SOGGA gives ordered TiSe0.5S0.5 (space group No. 164) (remark: doubtful: it includes the strain energy of another functional's geometry) an E_form of -1.4 eV per atom.

GGA-PBEsol gives MoO4Pd (space group No. 13) an E_form of -1.4 eV per atom.

r²SCAN predicts that NiPtSi4 (space group No. 18) has an E_form of -0.3 eV per atom.

optB88-vdW gives Pb5HgO6 (space group C2/m) (remark: doubtful: it includes the strain energy of another functional's geometry) an E_form of -1.1 eV per atom.

PET-OMat-S (machine-learned potential) predicts that CuAlSe2 (copper aluminum selenide) (space group No. 84) has an E_form of -0.5 eV per atom.

RPA@r²SCAN gives In5Pd2Zr (space group No. 139) (remark: doubtful: it includes the strain energy of another functional's geometry) an E_form of -0.5 eV per atom.

r²SCAN gives Au5FePdPt (space group No. 25) (remark: not the ground state) an E_form of 0.0 eV per atom.

GGA-PBEsol predicts that LaLiS2 (space group No. 166) has an E_form of -1.9 eV per atom.

r²SCAN gives La6O12U (space group No. 148) (remark: doubtful: it includes the strain energy of another functional's geometry) an E_form of -3.8 eV per atom.

r²SCAN+rVV10 predicts that Fe2Cu4SeS3 (space group Cm) has an E_form of -0.2 eV per atom.

r²SCAN gives Au2InLaZn (space group No. 129) an E_form of -0.6 eV per atom.

GGA-PBEsol predicts that BaCuN (space group No. 15) has an E_form of -0.5 eV per atom.

HSE gives MgGeN2 (magnesium germanium nitride) (space group No. 166) an E_form of -0.4 eV per atom.

GGA-PBEsol predicts that Y2TiIr3 (space group P4/mmm) has an E_form of -0.8 eV per atom.

GGA-PBEsol predicts that Ge4MoTaTi4Zr2 (space group No. 107) has an E_form of -0.6 eV per atom.

vdW-DF2 predicts that Al5Cu2NiPt2 (space group No. 8) (remark: doubtful: it includes the strain energy of another functional's geometry) has an E_form of -0.5 eV per atom.